We ran PBE on the (11-20) face of CuPt-ordered GaInSb<sub>2</sub> in R3m (6.8 Å slab) and found that its CBM depth below vacuum is 4.44 eV.
We ran PBE on a sheet of Mo3SeS5 (remark: doubtful) and found that its CBM depth below vacuum is 4.31 eV.
We ran PBE+D3 on a sheet of Janus SSeSn (1L) (remark: doubtful) and found that its CBM depth below vacuum is 5.27 eV.
When the (11-20) face of STe<sub>2</sub>Zn<sub>3</sub> in P3m1 (8.3 Å slab) is calculated with PBEsol, the CBM depth below vacuum is 3.58 eV.
When the (0001) surface of InGaO3 in R-3 (18.6 Å film) is calculated with PBEsol+D3(BJ), the CBM depth below vacuum is 4.27 eV.
When the (11-20) face of GeSeSnTe in R3m (4.2 Å slab) is calculated with PBE, the CBM depth below vacuum is 3.86 eV.
We ran PBE on the (11-20) face of Al<sub>2</sub>As<sub>5</sub>GaIn<sub>2</sub> in R3m (8.4 Å slab) and found that its CBM depth below vacuum is 3.93 eV.
We ran PBE0 on a sheet of Sn2S3Se in C2/m (2 layers) and found that its CBM depth below vacuum is 4.65 eV.
In experiments on the (110) surface of GaAs (F-43m), the electron affinity is 4.07 eV (single crystal, (110) face, photoelectric threshold minus gap). When the (110) face of gallium monoarsenide (4.0 Å slab) is calculated with PBEsol, the CBM depth below vacuum is 3.73 eV.
We ran PBE+D3 on a sheet of aurous bromide in P4<sub>2</sub>/ncm (1L) and found that its CBM depth below vacuum is 2.85 eV.
When a sheet of NiClI in R3m (1 layer) is calculated with rev-vdW-DF2 (remark: doubtful), the CBM depth below vacuum is 6.15 eV.
When the (100) surface of WTiO4 in Imm2 (4.0 Å film) is calculated with PBE, the CBM depth below vacuum is 4.08 eV.